Relaxed structures from a DFT study of the reaction O-H* + Sn(NMe2)4 → O-Sn(NMe2)3* + HNMe2 (first ligand exchange) on hydroxylated anatase TiO2(001), with 4.7 terminal OH per nm²

They can include metastable forms and reference structures, such as a clean host or a free molecule. Learned potentials proposed many of the starting structures, and made any amorphous part.

A slab (C8H36N4O78SnTi36), relaxed in r2SCAN+rVV10 with the first 63 atoms held:
163
Lattice="11.3252 0 0 0 11.3252 0 0 0 32.5" pbc="T T F"
H 8.209 0.358 6
H 1.219 0.565 6.51
H 5.074 3.08 6.616
O 7.602 0.597 6.709
H 11.316 2.146 6.725
O 0.296 0.587 6.818
O 3.492 0.589 6.821
H 3.692 1.567 6.768
H 7.426 2.144 6.76
O 11.254 3.138 6.787
O 4.137 3.077 6.883
O 7.269 3.125 6.881
O 0.017 5.879 7.621
O 3.733 5.895 7.627
O 7.56 5.909 7.598
O 11.28 9.149 7.622
O 3.805 9.166 7.598
O 7.571 9.197 7.658
Ti 11.31 4.165 8.206
Ti 3.755 10.856 8.22
Ti 7.536 10.867 8.233
Ti 3.772 4.221 8.28
Ti 7.527 4.213 8.252
Ti 11.322 10.812 8.269
Ti -0.001 7.499 8.414
Ti 3.772 7.538 8.405
Ti 7.549 7.511 8.417
O 5.666 11.151 8.643
O 1.909 3.917 8.657
O 9.411 4.004 8.693
O 9.453 11.131 8.65
O 5.644 4.198 8.778
O 5.663 7.532 8.775
O 9.434 7.519 8.785
O 1.884 7.566 8.78
O 1.871 10.9 8.752
O 3.765 3.738 10.233
O 7.541 3.722 10.218
O 11.323 3.737 10.187
O 7.551 11.246 10.197
O 11.315 11.25 10.237
O 3.781 11.277 10.204
O 3.774 7.502 10.328
O 7.546 7.479 10.333
O 11.324 7.494 10.337
Ti 1.874 3.714 10.639
Ti 9.431 3.734 10.633
Ti 5.655 11.305 10.639
Ti 9.438 11.298 10.65
Ti 5.659 3.75 10.664
Ti 1.887 7.501 10.727
Ti 5.658 7.518 10.728
Ti 9.437 7.509 10.728
Ti 1.89 11.271 10.658
O 1.876 1.839 11.058
O 5.665 1.846 11.06
O 9.434 1.844 11.06
O 1.883 5.615 11.093
O 5.657 5.631 11.125
O 9.435 5.617 11.103
O 1.894 9.389 11.119
O 5.66 9.404 11.093
O 9.427 9.398 11.096
O 1.892 11.291 12.646
O 5.652 11.284 12.603
O 9.432 11.296 12.633
O 1.873 3.723 12.675
O 5.67 3.727 12.694
O 9.425 3.728 12.681
O 1.869 7.51 12.681
O 5.652 7.52 12.692
O 9.451 7.513 12.688
Ti 1.874 9.409 13.043
Ti 5.659 9.411 13.03
Ti 9.442 9.415 13.032
Ti 1.879 1.848 13.106
Ti 5.659 1.833 13.07
Ti 9.44 1.861 13.096
Ti 1.867 5.599 13.103
Ti 5.663 5.595 13.118
Ti 9.44 5.599 13.124
O 3.769 9.423 13.438
O 7.548 9.412 13.427
O 11.323 9.447 13.447
O 7.544 1.83 13.51
O 3.779 1.861 13.527
O 11.315 1.854 13.538
O 3.765 5.613 13.532
O 7.546 5.63 13.563
O 11.319 5.603 13.56
O 5.67 1.369 14.964
O 1.911 1.551 15.045
O 1.882 5.973 15.031
O 1.882 9.391 15.001
O 5.66 9.419 14.984
O 9.436 9.397 14.983
O 9.393 1.601 15.068
O 5.637 5.844 15.077
O 9.445 5.879 15.077
Ti 7.549 9.377 15.348
Ti 3.772 9.403 15.353
Ti 11.319 9.433 15.384
Ti 7.54 1.339 15.46
Ti 3.791 1.358 15.478
Ti 11.322 1.421 15.525
Ti 0 6.107 15.544
Ti 3.763 6.085 15.479
Ti 7.548 6.06 15.535
O 3.787 7.756 16.152
O 7.538 7.759 16.164
O 11.312 7.79 16.197
O 3.749 11.014 16.191
O 7.576 11.01 16.162
O 11.318 11.032 16.226
O 0.02 2.568 16.798
O 4.059 2.457 16.869
O 7.169 2.469 16.882
H 3.909 3.455 16.863
H 0.055 4.06 16.851
O 3.619 4.946 16.897
H 7.461 4.015 16.962
O 7.535 5.01 16.952
O 0.124 5.066 16.997
H 6.212 2.467 17.076
H 2.958 5.079 17.644
H 0.544 2.586 18.179
H 2.675 7.361 18.258
H 9.531 4.191 18.494
H 0.982 6.925 18.482
H 1.917 0.76 18.74
H 9.403 5.934 18.661
H 2.829 2.264 18.818
H 10.818 0.8 18.985
C 1.966 6.901 18.952
H 4.439 5.82 19.121
N 0.762 2.451 19.234
C 9.346 4.989 19.211
N 2.375 5.509 19.208
C 2.035 1.693 19.297
H 8.323 4.878 19.587
C 10.934 1.631 19.684
H 10.029 2.234 19.676
C 3.7 5.449 19.838
H 1.949 7.506 19.87
Sn 0.882 4.409 20.107
H 3.959 4.42 20.089
H 2.296 1.476 20.333
N 10.267 4.916 20.339
H 11.104 1.245 20.688
H 3.774 6.058 20.747
H 10.123 6.992 20.857
C 10.033 5.987 21.296
H 9.014 5.895 21.691
N 1.647 4.021 21.955
H 10.722 5.912 22.141
H 0.954 2.047 22.177
H 2.235 6.038 22.158
C 1.143 2.938 22.774
C 2.022 5.161 22.772
H 0.213 3.191 23.31
H 2.925 4.938 23.356
H 1.892 2.667 23.53
H 1.233 5.444 23.487

A slab (C8H36N4O78SnTi36), relaxed in r2SCAN+rVV10 with the first 63 atoms held:
163
Lattice="11.3252 0 0 0 11.3252 0 0 0 32.5" pbc="T T F"
H 8.209 0.358 6
H 1.219 0.565 6.51
H 5.074 3.08 6.616
O 7.602 0.597 6.709
H 11.316 2.146 6.725
O 0.296 0.587 6.818
O 3.492 0.589 6.821
H 3.692 1.567 6.768
H 7.426 2.144 6.76
O 11.254 3.138 6.787
O 4.137 3.077 6.883
O 7.269 3.125 6.881
O 0.017 5.879 7.621
O 3.733 5.895 7.627
O 7.56 5.909 7.598
O 11.28 9.149 7.622
O 3.805 9.166 7.598
O 7.571 9.197 7.658
Ti 11.31 4.165 8.206
Ti 3.755 10.856 8.22
Ti 7.536 10.867 8.233
Ti 3.772 4.221 8.28
Ti 7.527 4.213 8.252
Ti 11.322 10.812 8.269
Ti -0.001 7.499 8.414
Ti 3.772 7.538 8.405
Ti 7.549 7.511 8.417
O 5.666 11.151 8.643
O 1.909 3.917 8.657
O 9.411 4.004 8.693
O 9.453 11.131 8.65
O 5.644 4.198 8.778
O 5.663 7.532 8.775
O 9.434 7.519 8.785
O 1.884 7.566 8.78
O 1.871 10.9 8.752
O 3.765 3.738 10.233
O 7.541 3.722 10.218
O 11.323 3.737 10.187
O 7.551 11.246 10.197
O 11.315 11.25 10.237
O 3.781 11.277 10.204
O 3.774 7.502 10.328
O 7.546 7.479 10.333
O 11.324 7.494 10.337
Ti 1.874 3.714 10.639
Ti 9.431 3.734 10.633
Ti 5.655 11.305 10.639
Ti 9.438 11.298 10.65
Ti 5.659 3.75 10.664
Ti 1.887 7.501 10.727
Ti 5.658 7.518 10.728
Ti 9.437 7.509 10.728
Ti 1.89 11.271 10.658
O 1.876 1.839 11.058
O 5.665 1.846 11.06
O 9.434 1.844 11.06
O 1.883 5.615 11.093
O 5.657 5.631 11.125
O 9.435 5.617 11.103
O 1.894 9.389 11.119
O 5.66 9.404 11.093
O 9.427 9.398 11.096
O 1.919 11.294 12.645
O 5.637 11.282 12.602
O 9.406 11.295 12.624
O 1.858 3.723 12.672
O 5.674 3.729 12.693
O 9.436 3.728 12.679
O 1.877 7.51 12.69
O 5.656 7.52 12.689
O 9.453 7.515 12.693
Ti 1.896 9.41 13.044
Ti 5.647 9.409 13.033
Ti 9.431 9.412 13.028
Ti 1.886 1.85 13.102
Ti 5.647 1.837 13.064
Ti 9.412 1.854 13.084
Ti 1.899 5.596 13.113
Ti 5.655 5.6 13.13
Ti 9.445 5.592 13.119
O 7.543 9.415 13.429
O 11.323 9.497 13.427
O 7.528 1.84 13.498
O 11.305 1.842 13.517
O 3.772 1.876 13.528
O 3.769 5.584 13.537
O 3.771 9.403 13.452
O 7.571 5.625 13.566
O 11.324 5.639 13.56
O 5.662 1.353 14.957
O 1.899 1.578 15.046
O 9.37 1.561 15.037
O 1.877 9.418 15
O 5.66 9.403 14.992
O 9.439 9.407 14.98
O 9.478 5.816 15.104
O 1.86 5.911 15.058
O 5.673 5.888 15.064
Ti 7.544 9.372 15.347
Ti 11.32 9.498 15.339
Ti 3.773 9.396 15.39
Ti 7.519 1.325 15.454
Ti 3.784 1.376 15.487
Ti 11.302 1.481 15.471
Ti 7.558 6.043 15.534
Ti 0.013 6.106 15.52
Ti 3.785 6.066 15.549
O 0.003 7.783 16.092
O 7.578 7.746 16.155
O 3.752 7.796 16.231
O 3.744 11.027 16.207
O 7.568 10.999 16.167
O 11.31 11.085 16.193
O 11.229 2.756 16.626
O 4.055 2.526 16.821
H 3.911 3.547 16.835
O 7.163 2.461 16.872
H 0.035 4.126 16.894
O 3.677 5.001 16.877
H 6.203 2.498 17.049
H 7.494 4.01 16.976
O 7.567 5.003 16.97
O 0.14 5.138 17.191
H 2.556 5.845 17.919
H 10.141 7.44 17.975
H 1.227 7.849 17.999
H 11.309 2.841 18.157
H 8.607 6.602 18.23
H 2.323 2.833 18.307
H 1.518 1.288 18.547
H 2.872 8.191 18.556
C 9.435 7.105 18.73
N 2.234 6.2 18.848
C 1.952 7.655 18.788
C 1.687 2.273 18.99
N 0.378 2.957 19.138
H 9.037 7.996 19.234
Sn 0.382 5.147 19.366
H 4.249 6.427 19.379
N 10.073 6.255 19.722
H 10.693 1.222 19.762
H 3.561 4.844 19.766
C 3.363 5.915 19.757
H 1.557 7.983 19.751
H 2.186 2.155 19.948
H 9.801 2.733 20.011
C 10.785 2.267 20.065
H 8.279 5.227 20.215
C 9.112 5.761 20.695
H 3.123 6.256 20.762
H 11.154 2.326 21.087
H 8.682 6.608 21.248
N 0.838 5.028 21.384
H 9.592 5.1 21.418
H 1.851 3.184 21.468
H 0.046 6.95 21.69
C 1.697 4.085 22.055
C 0.677 6.219 22.194
H 2.694 4.5 22.285
H 1.643 6.698 22.435
H 1.257 3.777 23.016
H 0.204 5.971 23.157

A slab (C8H36N4O78SnTi36), relaxed in r2SCAN+rVV10 with the first 63 atoms held:
163
Lattice="11.3252 0 0 0 11.3252 0 0 0 32.5" pbc="T T F"
H 8.209 0.358 6
H 1.219 0.565 6.51
H 5.074 3.08 6.616
O 7.602 0.597 6.709
H 11.316 2.146 6.725
O 0.296 0.587 6.818
O 3.492 0.589 6.821
H 3.692 1.567 6.768
H 7.426 2.144 6.76
O 11.254 3.138 6.787
O 4.137 3.077 6.883
O 7.269 3.125 6.881
O 0.017 5.879 7.621
O 3.733 5.895 7.627
O 7.56 5.909 7.598
O 11.28 9.149 7.622
O 3.805 9.166 7.598
O 7.571 9.197 7.658
Ti 11.31 4.165 8.206
Ti 3.755 10.856 8.22
Ti 7.536 10.867 8.233
Ti 3.772 4.221 8.28
Ti 7.527 4.213 8.252
Ti 11.322 10.812 8.269
Ti -0.001 7.499 8.414
Ti 3.772 7.538 8.405
Ti 7.549 7.511 8.417
O 5.666 11.151 8.643
O 1.909 3.917 8.657
O 9.411 4.004 8.693
O 9.453 11.131 8.65
O 5.644 4.198 8.778
O 5.663 7.532 8.775
O 9.434 7.519 8.785
O 1.884 7.566 8.78
O 1.871 10.9 8.752
O 3.765 3.738 10.233
O 7.541 3.722 10.218
O 11.323 3.737 10.187
O 7.551 11.246 10.197
O 11.315 11.25 10.237
O 3.781 11.277 10.204
O 3.774 7.502 10.328
O 7.546 7.479 10.333
O 11.324 7.494 10.337
Ti 1.874 3.714 10.639
Ti 9.431 3.734 10.633
Ti 5.655 11.305 10.639
Ti 9.438 11.298 10.65
Ti 5.659 3.75 10.664
Ti 1.887 7.501 10.727
Ti 5.658 7.518 10.728
Ti 9.437 7.509 10.728
Ti 1.89 11.271 10.658
O 1.876 1.839 11.058
O 5.665 1.846 11.06
O 9.434 1.844 11.06
O 1.883 5.615 11.093
O 5.657 5.631 11.125
O 9.435 5.617 11.103
O 1.894 9.389 11.119
O 5.66 9.404 11.093
O 9.427 9.398 11.096
O 5.656 11.298 12.626
O 9.424 11.278 12.596
O 1.889 3.727 12.673
O 5.644 3.731 12.693
O 9.436 3.724 12.685
O 1.87 7.515 12.665
O 5.672 7.519 12.698
O 9.427 7.507 12.694
O 1.894 11.295 12.659
Ti 1.882 9.417 13.041
Ti 5.667 9.417 13.035
Ti 9.425 9.402 13.035
Ti 5.664 1.844 13.113
Ti 9.42 1.829 13.065
Ti 1.894 1.865 13.104
Ti 1.873 5.618 13.088
Ti 5.662 5.595 13.123
Ti 9.43 5.58 13.125
O 3.773 9.412 13.432
O 7.548 9.441 13.444
O 11.317 9.422 13.439
O 0.004 1.834 13.51
O 7.55 1.879 13.505
O 3.771 5.637 13.529
O 11.317 5.6 13.542
O 3.763 1.841 13.565
O 7.539 5.623 13.585
O 9.45 1.288 14.925
O 5.673 1.532 15.042
O 1.883 6.075 14.977
O 1.885 9.363 14.992
O 5.659 9.417 14.983
O 9.431 9.412 14.993
O 1.856 1.676 15.101
O 5.621 5.785 15.124
O 9.454 5.818 15.092
Ti 3.773 9.403 15.349
Ti 11.308 1.355 15.443
Ti 7.545 9.392 15.382
Ti 11.318 9.389 15.36
Ti 7.578 1.343 15.482
Ti 3.782 1.405 15.537
Ti 0.009 6.082 15.51
Ti 3.756 6.095 15.476
Ti 7.548 6.038 15.559
O 3.815 7.762 16.15
O 7.532 7.74 16.166
O 11.287 7.763 16.173
O 0.048 11.026 16.163
O 3.753 11.034 16.16
O 7.524 10.979 16.253
O 7.867 2.481 16.745
O 10.832 2.546 16.78
H 9.856 2.616 16.856
H 0.042 4.028 16.908
H 7.676 3.974 16.885
O 3.321 4.943 16.859
O 0.324 4.987 16.9
O 3.867 2.43 16.985
H 3.72 3.419 16.986
H 2.355 4.926 17.019
O 7.583 4.979 16.981
H 7.472 2.028 18.23
H 5.464 4.669 18.273
H 6.066 0.078 18.434
H 8.461 11.275 18.531
H 5.242 1.594 18.81
H 9.411 4.597 18.943
H 7.294 6.264 18.996
C 6.015 0.904 19.148
N 7.322 1.598 19.181
H 10.63 3.338 19.212
C 5.164 4.676 19.325
C 8.45 0.656 19.364
H 9.39 1.209 19.372
H 4.616 3.754 19.539
H 4.469 5.512 19.463
C 10.083 4.163 19.689
H 10.817 4.933 19.953
C 6.979 6.113 20.034
H 5.773 0.518 20.139
N 6.292 4.839 20.237
H 8.336 0.113 20.303
H 6.289 6.921 20.305
Sn 7.424 3.245 20.665
H 7.853 6.182 20.684
N 9.35 3.746 20.879
H 10.681 2.202 21.527
C 10.189 3.122 21.881
H 10.983 3.819 22.176
H 4.626 1.899 22.335
N 6.704 2.391 22.339
H 5.017 3.634 22.337
H 6.587 0.256 22.406
H 8.218 0.944 22.537
C 5.327 2.659 22.714
C 7.172 1.102 22.804
H 9.608 2.886 22.775
H 5.236 2.673 23.808
H 7.101 1.053 23.898

A slab (C6H29N3O78SnTi36), relaxed in r2SCAN+rVV10 with the first 63 atoms held:
153
Lattice="11.3252 0 0 0 11.3252 0 0 0 32.5" pbc="T T F"
H 8.209 0.358 6
H 1.219 0.565 6.51
H 5.074 3.08 6.616
O 7.602 0.597 6.709
H 11.316 2.146 6.725
O 0.296 0.587 6.818
O 3.492 0.589 6.821
H 3.692 1.567 6.768
H 7.426 2.144 6.76
O 11.254 3.138 6.787
O 4.137 3.077 6.883
O 7.269 3.125 6.881
O 0.017 5.879 7.621
O 3.733 5.895 7.627
O 7.56 5.909 7.598
O 11.28 9.149 7.622
O 3.805 9.166 7.598
O 7.571 9.197 7.658
Ti 11.31 4.165 8.206
Ti 3.755 10.856 8.22
Ti 7.536 10.867 8.233
Ti 3.772 4.221 8.28
Ti 7.527 4.213 8.252
Ti 11.322 10.812 8.269
Ti -0.001 7.499 8.414
Ti 3.772 7.538 8.405
Ti 7.549 7.511 8.417
O 5.666 11.151 8.643
O 1.909 3.917 8.657
O 9.411 4.004 8.693
O 9.453 11.131 8.65
O 5.644 4.198 8.778
O 5.663 7.532 8.775
O 9.434 7.519 8.785
O 1.884 7.566 8.78
O 1.871 10.9 8.752
O 3.765 3.738 10.233
O 7.541 3.722 10.218
O 11.323 3.737 10.187
O 7.551 11.246 10.197
O 11.315 11.25 10.237
O 3.781 11.277 10.204
O 3.774 7.502 10.328
O 7.546 7.479 10.333
O 11.324 7.494 10.337
Ti 1.874 3.714 10.639
Ti 9.431 3.734 10.633
Ti 5.655 11.305 10.639
Ti 9.438 11.298 10.65
Ti 5.659 3.75 10.664
Ti 1.887 7.501 10.727
Ti 5.658 7.518 10.728
Ti 9.437 7.509 10.728
Ti 1.89 11.271 10.658
O 1.876 1.839 11.058
O 5.665 1.846 11.06
O 9.434 1.844 11.06
O 1.883 5.615 11.093
O 5.657 5.631 11.125
O 9.435 5.617 11.103
O 1.894 9.389 11.119
O 5.66 9.404 11.093
O 9.427 9.398 11.096
O 1.887 11.289 12.643
O 5.652 11.293 12.619
O 9.439 11.289 12.617
O 1.897 3.732 12.676
O 5.667 3.736 12.691
O 9.405 3.734 12.685
O 1.871 7.509 12.681
O 5.663 7.519 12.695
O 9.44 7.512 12.687
Ti 1.875 9.411 13.042
Ti 5.658 9.417 13.029
Ti 9.446 9.411 13.031
Ti 1.875 1.842 13.112
Ti 5.652 1.838 13.099
Ti 9.45 1.84 13.1
Ti 1.876 5.595 13.096
Ti 5.658 5.593 13.108
Ti 9.436 5.587 13.109
O 3.771 9.441 13.431
O 7.55 9.454 13.427
O 11.321 9.461 13.444
O 7.542 1.848 13.528
O 3.775 1.867 13.54
O 11.32 1.899 13.524
O 11.314 5.622 13.537
O 3.784 5.66 13.538
O 7.534 5.668 13.568
O 9.422 1.419 14.993
O 1.889 1.491 15.025
O 5.665 1.467 15.014
O 1.89 5.9 15.03
O 1.886 9.341 14.995
O 9.431 9.34 14.984
O 5.665 9.352 14.977
O 5.647 5.708 15.148
O 9.431 5.814 15.084
Ti 3.771 9.378 15.346
Ti 7.55 9.364 15.339
Ti 11.323 9.397 15.382
Ti 7.548 1.31 15.461
Ti 3.771 1.35 15.506
Ti 11.317 1.372 15.53
Ti 3.778 6.047 15.497
Ti 7.553 6.03 15.529
Ti 0.005 6.066 15.513
O 3.803 7.711 16.127
O 7.538 7.698 16.143
O 11.311 7.732 16.172
O 3.778 10.977 16.169
O 7.548 10.963 16.175
O 11.315 10.967 16.231
O 11.241 2.513 16.792
H 7.447 3.391 16.751
H 0.115 3.978 16.831
O 3.809 2.413 16.907
O 7.567 2.416 16.871
H 3.712 3.406 16.958
O 0.12 4.996 16.954
O 3.452 4.955 16.972
O 7.63 4.964 17.019
H 2.509 4.968 17.207
H 10.212 2.983 17.982
H 5.584 3.671 18.307
H 9.833 7.852 18.374
H 10.921 6.505 18.698
Sn 8.33 4.785 18.841
H 8.371 1.688 18.863
N 9.837 3.204 18.944
C 10.184 7.163 19.153
H 9.999 1.147 19.331
H 0.153 4.475 19.308
C 9.252 1.936 19.448
C 5.686 3.437 19.364
H 5.804 2.349 19.456
H 7.692 8.01 19.518
H 0.408 2.776 19.748
C 11.015 3.599 19.753
N 9.092 6.407 19.762
H 4.749 3.723 19.857
H 10.677 7.755 19.933
N 6.789 4.176 19.954
C 8.066 7.312 20.28
H 8.994 2.044 20.501
H 7.218 6.754 20.681
H 10.706 3.817 20.775
H 8.502 7.905 21.093
C 6.963 3.939 21.371
H 7.104 2.873 21.612
H 7.821 4.494 21.76
H 6.074 4.277 21.92

A slab (C6H29N3O78SnTi36), relaxed in r2SCAN+rVV10 with the first 63 atoms held:
153
Lattice="11.3252 0 0 0 11.3252 0 0 0 32.5" pbc="T T F"
H 8.209 0.358 6
H 1.219 0.565 6.51
H 5.074 3.08 6.616
O 7.602 0.597 6.709
H 11.316 2.146 6.725
O 0.296 0.587 6.818
O 3.492 0.589 6.821
H 3.692 1.567 6.768
H 7.426 2.144 6.76
O 11.254 3.138 6.787
O 4.137 3.077 6.883
O 7.269 3.125 6.881
O 0.017 5.879 7.621
O 3.733 5.895 7.627
O 7.56 5.909 7.598
O 11.28 9.149 7.622
O 3.805 9.166 7.598
O 7.571 9.197 7.658
Ti 11.31 4.165 8.206
Ti 3.755 10.856 8.22
Ti 7.536 10.867 8.233
Ti 3.772 4.221 8.28
Ti 7.527 4.213 8.252
Ti 11.322 10.812 8.269
Ti -0.001 7.499 8.414
Ti 3.772 7.538 8.405
Ti 7.549 7.511 8.417
O 5.666 11.151 8.643
O 1.909 3.917 8.657
O 9.411 4.004 8.693
O 9.453 11.131 8.65
O 5.644 4.198 8.778
O 5.663 7.532 8.775
O 9.434 7.519 8.785
O 1.884 7.566 8.78
O 1.871 10.9 8.752
O 3.765 3.738 10.233
O 7.541 3.722 10.218
O 11.323 3.737 10.187
O 7.551 11.246 10.197
O 11.315 11.25 10.237
O 3.781 11.277 10.204
O 3.774 7.502 10.328
O 7.546 7.479 10.333
O 11.324 7.494 10.337
Ti 1.874 3.714 10.639
Ti 9.431 3.734 10.633
Ti 5.655 11.305 10.639
Ti 9.438 11.298 10.65
Ti 5.659 3.75 10.664
Ti 1.887 7.501 10.727
Ti 5.658 7.518 10.728
Ti 9.437 7.509 10.728
Ti 1.89 11.271 10.658
O 1.876 1.839 11.058
O 5.665 1.846 11.06
O 9.434 1.844 11.06
O 1.883 5.615 11.093
O 5.657 5.631 11.125
O 9.435 5.617 11.103
O 1.894 9.389 11.119
O 5.66 9.404 11.093
O 9.427 9.398 11.096
O 1.895 11.287 12.649
O 5.641 11.289 12.616
O 9.44 11.296 12.635
O 1.849 3.712 12.675
O 5.679 3.717 12.696
O 9.441 3.719 12.679
O 1.894 7.505 12.678
O 5.656 7.521 12.685
O 9.428 7.515 12.681
Ti 1.899 9.405 13.042
Ti 5.65 9.412 13.032
Ti 9.432 9.415 13.027
Ti 5.651 1.844 13.081
Ti 1.884 1.851 13.096
Ti 9.435 1.867 13.088
Ti 1.899 5.603 13.115
Ti 5.651 5.606 13.132
Ti 9.425 5.605 13.116
O 0.001 9.376 13.427
O 3.773 9.366 13.449
O 7.545 9.395 13.423
O 3.764 1.829 13.521
O 7.561 1.787 13.518
O 3.769 5.546 13.546
O 11.316 5.6 13.545
O 11.309 1.783 13.552
O 7.549 5.589 13.56
O 5.666 1.538 15.004
O 1.87 6.033 15.014
O 5.664 5.991 15.044
O 9.439 5.978 15.036
O 1.88 9.483 14.996
O 5.663 9.49 14.986
O 9.439 9.49 14.972
O 1.881 1.659 15.069
O 9.423 1.771 15.12
Ti 7.545 9.443 15.342
Ti 11.324 9.451 15.337
Ti 3.776 9.417 15.385
Ti 3.782 1.41 15.501
Ti 7.553 1.431 15.48
Ti 0.002 1.452 15.52
Ti 3.767 6.107 15.541
Ti 7.545 6.134 15.52
Ti 11.321 6.163 15.473
O 7.583 11.104 16.139
O 11.311 11.116 16.149
O 3.766 7.844 16.227
O 7.563 7.842 16.157
O 11.313 7.845 16.16
O 3.759 11.079 16.183
H 3.906 3.52 16.819
H 11.202 4.106 16.756
O 3.701 4.976 16.814
O 3.923 2.497 16.921
O 7.204 2.549 16.928
O 0.014 5.074 16.903
O 7.565 5.095 16.942
O 0.073 2.522 17.006
H 7.467 4.103 16.966
H 6.261 2.532 17.158
H 2.658 4.502 17.981
H 9.291 3.744 18.282
H 2.173 10.973 18.361
H 3.293 0.979 18.64
Sn 0.743 2.737 18.837
N 2.282 4.284 18.944
H 0.835 5.822 18.891
C 2.56 0.336 19.123
H 3.905 2.985 19.291
C 9.407 4.053 19.318
H 9.518 5.145 19.329
H 2.484 6.34 19.31
C 1.729 5.564 19.454
H 0.072 10.854 19.585
C 3.461 3.867 19.742
H 4.191 4.678 19.73
N 1.501 1.114 19.762
H 8.481 3.796 19.845
N 10.524 3.36 19.937
H 3.07 11.066 19.889
C 0.478 0.233 20.325
H 1.499 5.468 20.514
H 10.977 0.81 20.741
H 3.157 3.651 20.766
H 0.93 10.971 21.134
C 10.71 3.678 21.336
H 10.832 4.757 21.517
H 0.257 3.161 21.746
H 9.834 3.352 21.913

A slab (C6H29N3O78SnTi36), relaxed in r2SCAN+rVV10 with the first 63 atoms held:
153
Lattice="11.3252 0 0 0 11.3252 0 0 0 32.5" pbc="T T F"
H 8.209 0.358 6
H 1.219 0.565 6.51
H 5.074 3.08 6.616
O 7.602 0.597 6.709
H 11.316 2.146 6.725
O 0.296 0.587 6.818
O 3.492 0.589 6.821
H 3.692 1.567 6.768
H 7.426 2.144 6.76
O 11.254 3.138 6.787
O 4.137 3.077 6.883
O 7.269 3.125 6.881
O 0.017 5.879 7.621
O 3.733 5.895 7.627
O 7.56 5.909 7.598
O 11.28 9.149 7.622
O 3.805 9.166 7.598
O 7.571 9.197 7.658
Ti 11.31 4.165 8.206
Ti 3.755 10.856 8.22
Ti 7.536 10.867 8.233
Ti 3.772 4.221 8.28
Ti 7.527 4.213 8.252
Ti 11.322 10.812 8.269
Ti -0.001 7.499 8.414
Ti 3.772 7.538 8.405
Ti 7.549 7.511 8.417
O 5.666 11.151 8.643
O 1.909 3.917 8.657
O 9.411 4.004 8.693
O 9.453 11.131 8.65
O 5.644 4.198 8.778
O 5.663 7.532 8.775
O 9.434 7.519 8.785
O 1.884 7.566 8.78
O 1.871 10.9 8.752
O 3.765 3.738 10.233
O 7.541 3.722 10.218
O 11.323 3.737 10.187
O 7.551 11.246 10.197
O 11.315 11.25 10.237
O 3.781 11.277 10.204
O 3.774 7.502 10.328
O 7.546 7.479 10.333
O 11.324 7.494 10.337
Ti 1.874 3.714 10.639
Ti 9.431 3.734 10.633
Ti 5.655 11.305 10.639
Ti 9.438 11.298 10.65
Ti 5.659 3.75 10.664
Ti 1.887 7.501 10.727
Ti 5.658 7.518 10.728
Ti 9.437 7.509 10.728
Ti 1.89 11.271 10.658
O 1.876 1.839 11.058
O 5.665 1.846 11.06
O 9.434 1.844 11.06
O 1.883 5.615 11.093
O 5.657 5.631 11.125
O 9.435 5.617 11.103
O 1.894 9.389 11.119
O 5.66 9.404 11.093
O 9.427 9.398 11.096
O 1.894 11.282 12.638
O 5.665 11.295 12.623
O 9.426 11.292 12.626
O 1.9 3.722 12.67
O 5.646 3.735 12.693
O 9.431 3.73 12.685
O 1.873 7.495 12.701
O 5.662 7.519 12.697
O 9.447 7.523 12.661
Ti 1.884 9.402 13.041
Ti 5.666 9.418 13.031
Ti 9.434 9.419 13.028
Ti 1.897 1.835 13.094
Ti 5.658 1.845 13.103
Ti 9.431 1.858 13.095
Ti 1.872 5.578 13.12
Ti 5.66 5.597 13.126
Ti 9.442 5.61 13.092
O 3.775 9.434 13.429
O 7.551 9.423 13.435
O 11.322 9.434 13.434
O 0 1.838 13.517
O 3.777 1.848 13.532
O 7.546 1.85 13.533
O 7.54 5.611 13.541
O 0.004 5.573 13.553
O 3.767 5.648 13.576
O 1.887 1.517 15.011
O 5.663 1.547 15.031
O 9.438 1.549 15.019
O 9.436 6.116 14.963
O 1.888 9.398 14.991
O 5.663 9.411 14.981
O 9.434 9.39 14.986
O 1.874 5.756 15.134
O 5.668 5.808 15.128
Ti 3.776 9.418 15.343
Ti 7.551 9.417 15.362
Ti 11.32 9.408 15.355
Ti 0.006 1.383 15.472
Ti 3.773 1.396 15.516
Ti 7.548 1.399 15.502
Ti 3.754 6.062 15.53
Ti 7.567 6.115 15.496
Ti 11.289 6.075 15.536
O 3.782 7.736 16.11
O 0.023 7.769 16.153
O 7.523 7.784 16.183
O 3.777 11.019 16.166
O 7.558 11.039 16.17
O 11.314 11.034 16.165
O 0.017 2.53 16.84
H 11.268 3.528 16.787
O 3.736 2.47 16.901
O 7.579 2.501 16.899
H 7.666 3.49 16.851
O 7.962 5.058 16.892
O 10.883 5.05 16.943
H 3.728 3.459 17.02
O 3.777 5.043 17.088
H 4.428 5.301 17.752
H 10.143 2.826 18.231
Sn 9.329 5.398 18.368
H 0.857 7.783 18.45
H 6.336 4.663 18.467
H 10.051 8.907 18.648
H 0.982 6.065 18.806
N 9.948 3.368 19.084
C 0.526 6.996 19.139
H 0.673 3.838 19.159
N 10.407 6.892 19.197
H 8.013 2.563 19.253
H 8.683 8.076 19.415
C 9.769 8.174 19.42
C 6.441 5.069 19.473
H 5.693 5.87 19.612
N 7.777 5.562 19.693
C 11.229 3.447 19.821
C 8.905 2.675 19.866
H 0.921 7.233 20.137
H 9.268 1.687 20.158
H 0.203 2.452 20.155
H 6.179 4.267 20.184
H 10.068 8.588 20.394
H 11.112 4.105 20.683
H 8.67 3.258 20.754
C 7.979 5.983 21.059
H 9.011 6.292 21.223
H 7.329 6.833 21.32
H 7.742 5.176 21.774
